When a Si dangling bond (backed by three C) with added S near the interface of nitrided SiO2 on the polar faces of 4H-SiC (0.7 Å into the 4H-SiC from interface 1, the Si face, (0001), of 4H-SiC against nitrided SiO2) is calculated with hybrid DFT (HSE06) (remark: one site in one model; the site was built around H, so may be tight; a lower structure may be missing; its depth differs with its charge; not checked against measurements), the S binding energy at fixed charge state q = 0 (free-atom reference, positive = bound) is 3.18 eV, the S binding energy at fixed charge state q = -1 (free-atom reference, positive = bound) is 4.38 eV, the sulfur binding energy referenced to the isolated atom (Fermi energy at the center of the 4H-SiC bandgap, positive if favorable) is 3.18 eV and the sulfur binding energy referenced to the isolated atom in the n-type limit (Fermi energy at the CBM of 4H-SiC, positive if favorable) is 4.38 eV.
We ran hybrid DFT (HSE06) on S-decorated O vacancy near the interface of amorphous HfO₂ on amorphous In₂O₃ (6.5 Å into the amorphous In2O3 from interface 1) (remark: one site in one model; a lower structure may be missing; not checked against measurements) and found that its S binding energy at fixed charge state q = +2 (free-atom reference, positive = bound) is 2.64 eV, its energy required to remove the S atom to a free atom, with the Fermi level at midgap of amorphous In₂O₃ is 2.64 eV and its binding energy of S relative to a free S atom (positive if bound), Fermi level at the CBM of amorphous In₂O₃ is 3.78 eV.
We ran hybrid DFT (HSE06) on S-decorated O vacancy near the interface of amorphous Al₂O₃ on amorphous SiO₂ (0.6 Å into the amorphous Al2O3 from interface 1) (remark: one site in one model; a lower structure may be missing; includes a wider rearrangement of the stack; its depth differs with its charge; not checked against measurements) and found that its S binding energy at fixed charge state q = +2 (free-atom reference, positive = bound) is 1.59 eV and its sulfur binding energy (positive when bound, relative to the free atom) for EF at the top of the valence band of amorphous Al₂O₃ is 1.91 eV.
When an As dangling bond (backed by one Al, one Ga and one In) with added S near the interface of Al₂O₃ on As-terminated In₀.₅Ga₀.₅As(001) (0.8 Å into the In0.5Ga0.5As from interface 2, the lower As-terminated (001) face of In0.5Ga0.5As against Al2O3) is calculated with DFT (r2SCAN) (remark: one site in one model; the defect moves or rebonds away from this site; the site was built around H, so may be tight; a lower structure may be missing; the passivant also bonds to other atoms; a nearby site is lower; a lower state of another sort isn't counted; not checked against measurements), the binding energy with respect to free atomic sulfur for a mid-gap Fermi level in In₀.₅Ga₀.₅As (positive means favourable) is 3.56 eV.